PBEsol ΔSCF on r2SCAN+rVV10 geometries gives a C atom (in C3NiO3; bonded to O and Ni, and to Hf of the surface) of the adsorbed product of the step Ni(CO)4 → Ni(CO)3* + CO on surface-hydroxylated m-HfO2(-111) (2.3 OH_t and 2.3 OH_br per nm²) (adsorption density 0.76 nm⁻²) (remark: its lab check passed, but had no case like this; the product may have lower forms; less sure, as electrons probably drifted into a level that the hole pulls down) an E_B(C 1s) (adsorbate-free surface E_vac = 0, calibrated to one experimental line) of 292.31 eV.